Simulation summary

r²SCAN predicts that LaY3Ag4Te8 (P1) has an electron effective mass m* of 0.66 m0. r²SCAN gives Ta5Cr (C2/m) (-1% uniaxial strain along [001]) a mean atomic volume of 17 A^3/atom. r2SCAN+rVV10 gives CrCo2Ni2 (C2/m) a net magnetic moment μ of 1.3 μ_B/atom. HSE06 gives h-TiAl2 (+2.25% shear strain between [100] and [001]) a lowest zone-centre optic mode frequency (negative when imaginary) of 223.3 1/cm. PET-OMAD-S (machine-learned potential) gives Nb2MoAu (P4/mmm) (remark: without LO-TO splitting) an ω_max(Γ) of 247 1/cm. r2SCAN+rVV10 predicts that Cd2Ga2S5 (P-3m1) has a theoretical direct band gap of 0.886 eV. r²SCAN predicts that MgCdSTe (R3m) (+2% biaxial strain in the (0001) plane) has a mean atomic volume of 30 A^3/atom. rVV10 predicts that InSbSSe2 (P3m1) has a bulk elastic modulus of 38 GPa.